Calculated properties

Hf2TiO6 [Immm, No. 71], constrained to the Hf2ZrO6 lattice | mBJ | calculated band-gap energy 2.79 eV
O3-NaTiO2, constrained to the CuTiO2 lattice | DFT (LDA) | calculated band-gap energy 0.00 eV
CdBi2 [I4_122, No. 98] | MS2 | calculated band-gap energy 0.00 eV
Mg2CdZn3O6 [P3m1, No. 156] | HSE06@PBE | calculated band-gap energy 1.92 eV